Simulation summary

- hexagonal hafnium titanium gallium antimonide Hf3Ti3GaSb2 (P-62m): DFT (r2SCAN) shear modulus G 70.2 GPa, tensile modulus 178 GPa, Poisson's ratio 0.27, density 9.41 g/cm3, bulk modulus B 128 GPa, AU 0.19
- Sr4MgFe3O12 (Im-3m): r2SCAN+U shear modulus G 90.9 GPa, tensile modulus 225 GPa, Poisson's ratio 0.23, density 5.32 g/cm3, bulk modulus B 141 GPa, AU 0.04